First-principles data

crystal	space group	case	functional	remark	formation energy with Fermi level in mid gap [eV]
tin(IV) sulfide (SnS2)	R-3m	substitutional F impurity at the S site (F(S)), 6c position, (x, y, z) = (0, 0, 0.14), growth chemical potentials minimizing the defect's E_form	r2SCAN+rVV10 with HSE06 band edges	further charges may be stable	0.18
NaCuZrS3	Cmcm	interstitial S, in the growth that favours it most	r2SCAN with HSE06 band edges	further charges may be stable	1.60